Calculated properties

crystal & symmetry & experiment & functional & result \\
\hline
fergusonite samarium niobate & - & - & r2SCAN+rVV10 & density 6.65 g/cm³; energy above competing phases -129 meV/atom \\
PdTlAs & C2/m, No. 12 & - & r2SCAN & density 8.95 g/cm³; cohesive energy 3.26 eV/atom; states at Fermi level 0.34 per eV per atom \\
LiGd & P4/nmm & - & r2SCAN & density 5.01 g/cm³; energy above competing phases 65 meV/atom; cohesive energy 2.73 eV/atom; states at Fermi level 0.84 per eV per atom \\
Gd2C (digadolinium carbide) & R-3m, No. 166 & - & r2SCAN+rVV10 & density 7.80 g/cm³; energy above competing phases -106 meV/atom; cohesive energy 5.77 eV/atom; states at Fermi level 0.37 per eV per atom \\
La2Ga6AlB & P-3m1, No. 164 & - & r2SCAN & density 6.25 g/cm³; cohesive energy 3.70 eV/atom; states at Fermi level 0.414 per eV per atom \\
LiMnW2O8 & C2/c, No. 15 & - & r2SCAN+U & density 7.14 g/cm³; energy above competing phases 5 meV/atom \\
SrGdCuSe3 & Pnma, No. 62 & - & r2SCAN+rVV10 & density 6.16 g/cm³; energy above competing phases -43 meV/atom; cohesive energy 4.86 eV/atom \\
Rb2TiO3 & Cmce & - & r2SCAN+rVV10 & density 3.80 g/cm³; energy above competing phases 24 meV/atom; cohesive energy 5.18 eV/atom \\
SrGd2BeO5 & Pnma, No. 62 & - & r2SCAN & density 7.38 g/cm³; energy above competing phases 94 meV/atom; cohesive energy 6.39 eV/atom \\
Hf15SnO32 & Im-3m, No. 229 & - & r2SCAN & density 10.72 g/cm³; energy above competing phases 96 meV/atom \\
Sm2In3Sn3 & Pmmm, No. 47 & - & r2SCAN+rVV10 & density 8.19 g/cm³; energy above competing phases 10 meV/atom; states at Fermi level 0.41 per eV per atom \\
Gd3ScO6 & Ia-3, No. 206 & - & r2SCAN & density 6.90 g/cm³; cohesive energy 7.03 eV/atom \\
wurtzite InP & P63mc & InP (F-43m): cohesive energy 155 kcal/mol (four-coordinate structure); InP (zincblende, F-43m): density 4810 kg/m³, or 4.81 g/cm³ (298 K) & r2SCAN+rVV10 & density 4.75 g/cm³; energy above competing phases -245 meV/atom; cohesive energy 3.44 eV/atom \\
high-temperature tetragonal La2NiO4 & - & La2NiO4 (Fmmm): density 7.02 g/cm³ (powder, 298 K, from literature cell parameters, X-ray density) & r2SCAN & density 7.09 g/cm³; energy above competing phases -1 meV/atom; cohesive energy 6.38 eV/atom \\
Pb27AuTi2O33 & P1, No. 1 & - & r2SCAN+rVV10 & density 9.36 g/cm³; energy above competing phases 80 meV/atom; cohesive energy 4.40 eV/atom \\
Ba17Ca9CrO27 & Cm, No. 8 & - & PBE0 & density 5.36 g/cm³; energy above competing phases 109 meV/atom \\
BaHf4Se8 & R-3m, No. 166 & - & r2SCAN+rVV10 & density 6.52 g/cm³; energy above competing phases 18 meV/atom; cohesive energy 5.54 eV/atom; states at Fermi level 0.32 per eV per atom \\
AgIn2AsTe2 & I-4m2, No. 119 & - & r2SCAN+rVV10 & density 5.84 g/cm³; energy above competing phases 11 meV/atom; cohesive energy 3.07 eV/atom \\
SrPt4Bi12 & Im-3, No. 204 & - & r2SCAN+rVV10 & density 11.45 g/cm³; cohesive energy 3.63 eV/atom; states at Fermi level 0.51 per eV per atom \\
K2ZnSiO4 & Pca21, No. 29 & - & r2SCAN & density 3.41 g/cm³; energy above competing phases -29 meV/atom; cohesive energy 4.74 eV/atom \\
Pr2CuGa3 & P3m1, No. 156 & - & r2SCAN & density 6.93 g/cm³; energy above competing phases 25 meV/atom; states at Fermi level 0.56 per eV per atom \\
LiTa5Ru6 & Immm, No. 71 & - & r2SCAN & density 13.84 g/cm³; energy above competing phases -32 meV/atom; cohesive energy 7.02 eV/atom; states at Fermi level 0.50 per eV per atom \\
Nd5GaSe4 & I4/m & - & r2SCAN+rVV10 & density 6.83 g/cm³; energy above competing phases 0 meV/atom; states at Fermi level 0.33 per eV per atom \\
Sn7MoO16 & P-1, No. 2 & - & r2SCAN & density 7.44 g/cm³; energy above competing phases 130 meV/atom; cohesive energy 4.85 eV/atom; states at Fermi level 0.01 per eV per atom \\